[DFT-r2SCAN] Zr-Ta compound Zr3Ta (Pmmn): (ρλ)_max (worst transport axis) = 13.9 ×10⁻¹⁶ Ω m²
[DFT-r2SCAN] Sr-Mg-Ga compound SrMgGa3 (I-4m2): (ρλ)_max (worst transport axis) = 32.1 ×10⁻¹⁶ Ω m²
[DFT-r2SCAN] Tb-Rh-Zn compound TbRhZn (Pnma): (ρλ)_max (worst transport axis) = 28.4 ×10⁻¹⁶ Ω m²
[DFT-r2SCAN] La-Ni-Au compound La3Ni8Au (R3m): (ρλ)_max (worst transport axis) = 36.3 ×10⁻¹⁶ Ω m², degree of spin polarization of the current = -25 %
[DFT-r2SCAN] CmPdCuSi2 (I-4m2): (ρλ)_max (worst transport axis) = 19.0 ×10⁻¹⁶ Ω m²
[DFT-r2SCAN] strontium lanthanum copper silicide SrLaCuSi3 (Fmmm): (ρλ)_max (worst transport axis) = 47.1 ×10⁻¹⁶ Ω m²
[DFT-r2SCAN] Ca-Cu-Ag compound CaCu4Ag8 (I4/mmm): (ρλ)_max (worst transport axis) = 11.3 ×10⁻¹⁶ Ω m²
[DFT-r2SCAN] Mg2InGa2 (P4/mbm): (ρλ)_max (worst transport axis) = 11.0 ×10⁻¹⁶ Ω m²
[DFT-r2SCAN] lanthanum zinc germanide La2Zn5Ge (Cmcm): (ρλ)_max (worst transport axis) = 40.1 ×10⁻¹⁶ Ω m²
[DFT-r2SCAN] Ca-Y-Au-In compound CaY2Au3In3 (Amm2): (ρλ)_max (worst transport axis) = 36.0 ×10⁻¹⁶ Ω m²
[DFT-r2SCAN] Sr-Zn-In compound Sr2Zn2In3 (Cmcm): (ρλ)_max (worst transport axis) = 30.5 ×10⁻¹⁶ Ω m²
[DFT-r2SCAN] Pd-Cu-Au compound Pd4Cu4Au3 (Immm): (ρλ)_max (worst transport axis) = 16.0 ×10⁻¹⁶ Ω m²
[DFT-r2SCAN] L10 PdCd: (ρλ)_max (worst transport axis) = 14.6 ×10⁻¹⁶ Ω m²
[DFT-r2SCAN] Sc2CO (R-3m): (ρλ)_max (worst transport axis) = 647 ×10⁻¹⁶ Ω m²
[DFT-r2SCAN] Sr-Ca-Zn compound Sr3CaZn (C2/m): (ρλ)_max (worst transport axis) = 112 ×10⁻¹⁶ Ω m², degree of spin polarization of the current = 6 %
[DFT-r2SCAN] Nb-Mn-Fe compound Nb5Mn4Fe (P4/mmm): (ρλ)_max (worst transport axis) = 22.5 ×10⁻¹⁶ Ω m², degree of spin polarization of the current = -23 %
[DFT-r2SCAN] Sc-Hf-Al compound ScHfAl2 (Cmmm): (ρλ)_max (worst transport axis) = 15.1 ×10⁻¹⁶ Ω m²
[DFT-r2SCAN] MgZr2In5 (Pbam): (ρλ)_max (worst transport axis) = 20.1 ×10⁻¹⁶ Ω m²
[DFT-r2SCAN] La2Au3Ga4Al (P-4m2): (ρλ)_max (worst transport axis) = 30.3 ×10⁻¹⁶ Ω m²
[DFT-r2SCAN] Sc-Nb compound Sc5Nb (Cmmm): (ρλ)_max (worst transport axis) = 26.4 ×10⁻¹⁶ Ω m², degree of spin polarization of the current = -1 %
[DFT-r2SCAN] Ba-Pt-Ag compound Ba5Pt2Ag (I4/mcm): (ρλ)_max (worst transport axis) = 55.9 ×10⁻¹⁶ Ω m²
[DFT-r2SCAN] calcium platinum phosphide CaPtP (I4_1md): (ρλ)_max (worst transport axis) = 25.4 ×10⁻¹⁶ Ω m²
[DFT-r2SCAN] Rh-Cu-Zn compound Rh5CuZn4 (P4/mmm): (ρλ)_max (worst transport axis) = 12.1 ×10⁻¹⁶ Ω m², degree of spin polarization of the current = 13 %
[DFT-r2SCAN] CaNi2P2 (P4/nmm): (ρλ)_max (worst transport axis) = 20.1 ×10⁻¹⁶ Ω m²
[DFT-r2SCAN] Zr-Rh compound ZrRh (Cmcm): (ρλ)_max (worst transport axis) = 18.4 ×10⁻¹⁶ Ω m²
[DFT-r2SCAN] yttrium gallium aluminum carbide Y2GaAlC (P4/mmm): (ρλ)_max (worst transport axis) = 31.4 ×10⁻¹⁶ Ω m²
[DFT-r2SCAN] Sc4NiIr3 (I4/mmm): (ρλ)_max (worst transport axis) = 21.0 ×10⁻¹⁶ Ω m²
[r2SCAN+rVV10] platinum bismuth telluride Pt2Bi2Te (P2_1/m): (ρλ)_max (worst transport axis) = 37.2 ×10⁻¹⁶ Ω m²
[DFT-r2SCAN] europium nickel aluminum silicide EuNiAl4Si2 (P4/mmm): (ρλ)_max (worst transport axis) = 30.1 ×10⁻¹⁶ Ω m², degree of spin polarization of the current = 6 %
[r2SCAN+rVV10] La6As3SeS2 (C2/m): (ρλ)_max (worst transport axis) = 23.4 ×10⁻¹⁶ Ω m²
[DFT-r2SCAN] Ca-Cu compound CaCu5 (P6/mmm): (ρλ)_max (worst transport axis) = 12.6 ×10⁻¹⁶ Ω m²
[DFT-r2SCAN] LaScS2 (R3m): (ρλ)_max (worst transport axis) = 56.5 ×10⁻¹⁶ Ω m²